At the DFT-HSE06 level, an N vacancy near the interface of SiO2 on the polar faces of Al0.25Ga0.75N (3.2 Å into the Al0.25Ga0.75N from interface 2 (N-face (000-1) Al0.25Ga0.75N against SiO2), site bonded to 2 Al + 2 Ga) (remark: one site in one model; includes a wider rearrangement of the stack; this method missed its lab check) shows a (+3/+2) charge transition level above the VBM of Al0.25Ga0.75N of 1.26 eV, a trap level (+3/+2) below EC of Al0.25Ga0.75N of 2.46 eV, a +3/+2 CTL referenced to the VBM of amorphous SiO2 of 2.18 eV and an E_CBM(a-SiO2) − ε(+3/+2) of 5.30 eV.